DFT results

Pt₆Mg₈Sb (space group R3̄, No. 148) / r²SCAN / electrons per atom (filled shells, Pt 5d): 9.4 / band centre from the Fermi level (filled shells, Pt 5d): -3.21 eV / electrons per atom (filled shells, Sb 5s): 1.7 / band centre from the Fermi level (filled shells, Sb 5s): -10.01 eV / electrons per atom (filled shells, Sb 5p): 3.7 / band centre from the Fermi level (filled shells, Sb 5p): -4.27 eV
MoRbF₄ (space group P2₁/c, No. 14) / r²SCAN+U / volume: 17 Å³/atom
GaCo₄Sr₂Si₃ (space group P4mm, No. 99) / r²SCAN / electrons per atom (filled shells, Co 3d): 8.1 / band centre from the Fermi level (filled shells, Co 3d): -1.83 eV / electrons per atom (filled shells, Ga 4s): 1.4 / band centre from the Fermi level (filled shells, Ga 4s): -6.43 eV / electrons per atom (filled shells, Ga 4p): 2.5 / band centre from the Fermi level (filled shells, Ga 4p): -2.37 eV
Au₂Y₂Ca (space group P4/mbm, No. 127) / r²SCAN / calculated band gap: 0.0 eV
Ac2NpPuN6 (space group P21/c) / r²SCAN shifted to the HSE06 gap / refractive index at long wavelengths: 2.96 / electronic permittivity: 8.77 / refractive index at 589 nm: 3.35 / birefringence at long wavelengths: 0.206 / birefringence at 589 nm: 0.350 / onset of direct absorption at 1 per μm: 2.02 eV
Ni₂Na₂B₁₂O₂₁ (space group C2/c, No. 15) / r²SCAN+U / quadrupole coupling size (Ni): 37.2 MHz / highest NQR line (Ni): 18.7 MHz
Ta4GaC2P (space group P-6m2) / r²SCAN / electrons per atom (filled shells, Ta 5d): 3.9 / band centre from the Fermi level (filled shells, Ta 5d): -4.02 eV / electrons per atom (filled shells, Ga 4s): 1.2 / band centre from the Fermi level (filled shells, Ga 4s): -6.89 eV / electrons per atom (filled shells, Ga 4p): 2.2 / band centre from the Fermi level (filled shells, Ga 4p): -3.34 eV
VNaCs₂Se₄ (space group P2₁/m, No. 11) / r²SCAN+rVV10 / calculated band gap: 1.5 eV
UBa₂Li₂N₄ (space group C2/m, No. 12) / r²SCAN / formation energy: -1.0 eV/atom
Ta₂ScO₆ (space group P321, No. 150) / r²SCAN / magnetic moment: 0.1 μB/atom
Bi2O2Se (space group C2/c) / r²SCAN+rVV10 shifted to the HSE06 gap / refractive index at 589 nm (along b): 3.59 / refractive index at 589 nm (perpendicular to the bc plane): 3.60 / refractive index at 589 nm (along c): 4.19
CuRh₂Mn (space group P4/mmm, No. 123) / r²SCAN / mean interband ε2 from 800 to 2500 nm: 46